Calculated properties

Ni4Cu4Bi3Sb (Fm-3m, cubic) by DFT (r2SCAN) => mean atomic volume 16.6 Å³/atom
(110) Dy3SbO6 surface (I213, cubic) by DFT (r2SCAN) => γ_surf 0.95 J/m^2
(001) NiCo3Sn6Te6 surface (P1, triclinic) by BEEF-vdW, on RPBE's structures => H adsorption energy (BEEF-vdW) -0.21 eV, O adsorption energy (BEEF-vdW) 0.80 eV, BEEF-vdW adsorption energy of H relative to that of O -1.02 eV
CrTa12O33 (C2, monoclinic) by hybrid DFT (HSE06) => computed lowest direct bandgap 3.28 eV
Be2SeS (P3m1, trigonal) by hybrid DFT (HSE06) => computed Eg 4.08 eV
Sr2Nd2O5 (R-3m, rhombohedral), elements: metals by DFT (r2SCAN) => lowest formation energy of an AB + BA antisite defect pair 0.57 eV
MgWN2 (R3m, rhombohedral) by DFT (r2SCAN) => mean atomic volume 9.8 Å³/atom
WPt3 (C2/m), (001) surface, slab: large by DFT (r2SCAN) => E_ads(H) from r2SCAN -0.36 eV, *OH adsorption energy ΔE from r2SCAN 0.85 eV, r2SCAN adsorption energy of H relative to that of OH -1.21 eV
SrZrN2 (P4/nmm), (100) surface by DFT (r2SCAN) => γ_surf 1.12 J/m^2
hafnium dinitride (I4/mcm, tetragonal) by DFT (r2SCAN) => rigidity modulus 183 GPa, elastic modulus (E) 454 GPa
Mg2In2O5 (Pbam, orthorhombic) by DFT (r2SCAN) => rigidity modulus 80 GPa, elastic modulus (E) 206 GPa
C54 TiGe2 (Fddd) by DFT (r2SCAN) => D_calc 6.76 g/cm³, cohesive energy 4.54 eV per atom, density of states at the Fermi energy 0.33 per eV per atom [experiment: density = 6.69 g/cm³ (TiSi2 type, X-ray)]
SrPbSe2 (Fd-3m, cubic) by HSEsol => computed lowest direct bandgap 2.48 eV, D_calc 6.41 g/cm³, E_compound − E_competing phases 30 meV per atom
(114) La2HgO2Te2 surface (P42/nmc, tetragonal) by DFT (r2SCAN) => γ_surf 0.56 J/m^2
Na8Mg2In4SnGeTeSe4S11 (P1, triclinic) by r²SCANh => computed Eg 0.85 eV
CaEu2Ag2 (R-3) by BEEF-vdW => formation energy per atom -0.29 eV per atom
Fe4B6O13 (I-42m, tetragonal) by r²SCAN+U+rVV10 => formation energy per atom -2.28 eV per atom
tungsten disulfide (P-62c, hexagonal) by hybrid DFT (HSE06) => computed Eg 1.81 eV [experiment: WS2 (phase not stated): band gap = 1.35 eV (298 K, bulk)]
La3Co4Si2B2Br (P4/mmm, tetragonal) by DFT (r2SCAN) => K0 84 GPa
(10-1) CoAlO3 surface (C2/m, monoclinic), no spin by DFT (r2SCAN) => γ_surf 1.87 J/m^2
Zr3Ni (I-42m, tetragonal) by DFT (r2SCAN) (remark: the magnetic order is undecided) => magnetic moment 0.04 μB/atom
copper iodide (Pnma, orthorhombic), H in an interstitial position by the study of a defect in HSE06 (with r²SCAN's lattice and size correction) => EC − ED (HSE06) 2.43 eV, acceptor transition level of the defect above the valence band maximum (HSE06) 1.01 eV, deepest defect level from the nearest band edge (HSE06) 1.01 eV, HSE06 ΔE_form(H_i, q = +1) at the top of the valence band with the chemical potential taken from H2 gas 1.94 eV
Tl2HfO3 (Cmc21, orthorhombic) by DFT (r2SCAN) => magnetic moment 0.00 μB/atom
Sr3Hg12TeS14 (C2) by HSE06 with spin-orbit coupling => CBM spin splitting (HSE06) 0.000 meV, linear-in-k spin-splitting parameter of the conduction band edge from HSE06 0.13 eV Å, HSE06 Rashba fraction of the CBM spin texture 35 %, uniaxial spin fraction at the CB edge (HSE06) 68 %, HSE06-calculated overall uniaxial share of spin polarisation at the conduction band edge 68 %, HSE06 VBM valley splitting 0.000 meV